First-principles data

Calculations on Al substituting for Si at the (011) twin boundary in MnP-type NiSi (1.51 solute atoms per nm²) with GGA-PBEsol (remark: not checked against measurements; the solute's site lies off the boundary plane) yield a ΔE_seg, most stable site, referenced to the like site in bulk NiSi (negative for binding) of 0.07 eV.